Computed values

[the study of doping limits (r2SCAN, against HSE06's band edges)] Ag2AlBO4 in I-4: n-type doping limit below the conduction-band bottom = 0.75 eV, p-type doping limit above the valence-band top = -0.10 eV